Q: What does r²SCAN on r²SCAN+rVV10 geometries give for a surface W atom (bonded to 10 W, and to N of the adsorbate; 0.1 Å above the adsorbate-free surface's top heavy atom) beside reacted SiMe3(NHSiMe3) (split into C5H16NSi2 (on W) and CH3 (on W)) on bare W(110) (coverage 0.88 per nm²) (remark: other products may be lower)?
A: The Bader atomic charge q(W) in the electronic ground state is 0.26 e and the final-state Bader charge of W, including the core-hole charge is -0.34 e.